{"formula": "diffusion of silver in bulk iridium", "xc": "RPBE", "remark": "the same calculation in r2SCAN missed its lab check", "energy of the substitutional Ag above the most stable state of Ag there [eV]": 0.00, "energy of the pair of substitutional Ag and a vacancy on Ir sites above the most stable state of Ag there [eV]": 1.36}
{"formula": "diffusion of silver in bulk ruthenium", "xc": "RPBE", "remark": "the same calculation in r2SCAN missed its lab check", "energy of the substitutional Ag above the most stable state of Ag there [eV]": 0.00, "energy of the pair of substitutional Ag and a vacancy on Ru sites above the most stable state of Ag there [eV]": 2.28}